Simulation summary

The neutral Ni self-interstitial in hafnium nickel silicide (Hf₂Ni₂Si₃) (P2₁/m, no. 11) (28 atoms/cell) was studied in HSE06, where its density of states within about 0.4 eV of the Fermi level equals 0.275 states/eV per atom. Sc₂Mn₂FeCo₃C₂ (Fmmm, no. 69) was studied in HSE06, where its net magnetic moment equals 1.3 μB/atom. plutonium arsenide (Fm3̄m, no. 225) was studied in PET-OMat-S (machine-learned potential), where its formation energy equals -1.1 eV/atom. A (100)-oriented surface of intermetallic ZrTi₂In₅ (I4/mmm, no. 139) (slab thickness = 10.6 Å) was studied in r²SCAN, where its calculated band gap equals 0.0 eV.